compound, functional, remark, shortest interatomic distance to O at the equilibrium adsorption site (lowest in energy) [Å], "adatom z coordinate at its ground-state site, with the clean surface's topmost atom at z = 0 [Å]", Bader partial charge at the energetically preferred site [e], adatom spin moment magnitude (Hirshfeld) at the preferred adsorption site [μB]
single Mg adatom on the bare wurtzite ZnO(101̄0) surface, r2SCAN+rVV10, "the adatom is metastable, as it's lower once it enters or rearranges the surface", 1.97, 1.42, 1.16, 0.00
lone platinum adatom on the bare (1̄11) facet of monoclinic-phase ZrO₂, r2SCAN+rVV10, "the adatom is metastable, as it's lower once it enters or rearranges the surface", 2.03, 0.12, -0.03, 0.00